| crystal | space group | system | method | calculated band gap [eV] |
|---|---|---|---|---|
| cubic perovskite CsCdF3 | Pm-3m | +1.2% shear strain between [001] and [110] | PBE+D4 | 3.3 |